Calculated properties

WCo2Pt(100) (I-4m2), slab thickness = 9.1 Å
functional: DFT-PBEsol
electron work function: 5.02 eV